Simulation summary

Formula	Space group	Case	Theory	Remark	Result
alpha-quartz SiO2	P3221	C on Si's site next to Ge on Si's site, charge -1, spin 1/2, about C1 symmetry, nucleus: O with 1 Si at 1.58 Å and 1 Ge at 1.80 Å, 1.8 Å from the atom with the most spin	r2SCAN on HSE06 geometries	this charge is never the stable one	eQV_zz/h at the ¹⁷O nucleus -6.15 MHz; net unpaired spin inside the atomic Voronoi polyhedron 0.027 electrons
bare ruthenium(0001)	-	reaction HfCl4 → HfCl3* + Cl* at a full inhibitor layer of ethanol (bound by EtOH → C2H5O* + ½ H2; 5.7 per nm²), 1.57 nm² periodic slab model	r2SCAN+rVV10	not checked against measurements; the inhibitors move aside, over an unknown barrier	ΔE_rxn (separated reactants → adsorbed products) -2.43 eV